First-principles data

Calculations on KLaZr2O6 [I-42m, #121] with AM05 yield a theoretical E_g of 3.6 eV. Calculations on a neutral B interstitial in ZrSiS [P4/nmm] (24-atom cell) with LDA yield a max. displacement of host atoms of 0.088 Å.